According to r2SCAN-D4//ωB97X-D3(BJ), gaseous SbCl3(NHMe2) (name: trichloro(dimethylamine)antimony) (remark: not checked against measurements) has an ionization energy without geometry relaxation of 8.89 eV, an adiabatic ionization energy (AIE) with the cation as a loose complex of fragments of 7.92 eV, a vertical electron affinity of 0.18 eV, an adiabatic electron affinity of 1.66 eV and an anion vertical electron detachment energy (VEDE) of 3.24 eV.

According to r2SCAN molecular dynamics, one impact of a neutral 50 eV Ar atom on (100)-oriented Si slab with a 2×1 reconstruction and every dimer atom singly terminated by F (incident at 75° from the normal, on a line that passes 1.24 Å from F 1.5 Å above the top and 0.74 Å from F 1.5 Å above the top, slab at 0 K) (remark: one trajectory, not a mean) has a kinetic energy of the remaining atoms at the end of the simulation (547 fs) of 1.86 eV, a net potential energy gained by the end of the 547 fs simulation of 3.68 eV and a total energy absorbed by the damping that represents the bulk at the final time of 547 fs of 2.29 eV.